When Mg4IrPdIn2 (P-6m2) is calculated with r²SCAN, the bulk modulus is 84 GPa.
When CsRbF4 (I41/amd) is calculated with PET-MAD-S 1.6 (machine-learned potential), the bulk modulus is 17 GPa.